First-principles data

ZrSiTe (zirconium silicon telluride) [P4/nmm], r2SCAN structure
functional: r2SCAN + SOC + Boltzmann transport with a constant mean free path
remark: the same calculation in r2SCAN missed its lab check; without dispersion, so weakly bound layers or chains may lie too far apart; so anisotropic that a polycrystal's value can lie far from the mean
apparent carrier density 1/(e·abs(⟨RH⟩)) at 295 K: 0.668 ×10²² cm⁻³
μH(295 K) per nm of mean free path: 3.16 cm²/Vs

aqueous reaction that forms 2 mol of B(OH)3 from 1 mol each of H2O and B(OH)2(OB(OH)2), undissociated molecules at 1 mol/L in pure water, no explicit solvent
functional: ωB97M-V/SMD//B3LYP-D4
remark: checked against only a few measurements
reaction Gibbs energy ΔrG at 25 °C: -18.6 kJ mol⁻¹
electronic energy of reaction: -5.6 kJ mol⁻¹

fourth transition state in the aqueous cleavage of the Si-N bond of Si(NH2)2(OH)-NHSiH3 (a cluster model of silicon nitride) by HF with HCl, 3 further explicit waters, etchant at 1 mol/L, its parts already together, associative path; at this point: 2 H transfers
functional: ωB97M-V/SMD//B3LYP-D4
Wiberg bond index (WBI) for the Si-N bond to the departing group: 0.58
IAO charge on the central Si atom: 1.80 e
IAO partial charge of the leaving nitrogen atom: -1.12 e

hydroxylated α-Al2O3(1-102), with 4.1 terminal OH and 4.1 bridging OH per nm², reaction O-H* + HfCl4 → O-HfCl3* + HCl (first ligand exchange), 1.22 nm² cell
functional: r2SCAN+rVV10
zero-point correction to the activation barrier (from an intermediate): -0.13 eV
ZPE correction to the transition state energy, referenced to the separated reactants: -0.06 eV
ZPE correction to the adsorption energy of the unreacted adsorbed state: 0.06 eV
zero-point energy correction to the reaction energy from the separated reactants to the separated products: -0.10 eV